{"formula": "TiNb3Si2", "sg": "Fmm2", "xc": "HSE06", "remark": "doubtful: it includes the strain energy of another functional's geometry", "energy of mixing from Ti2Si and Nb2Si in the I4/mcm structure [meV/atom]": -13.63}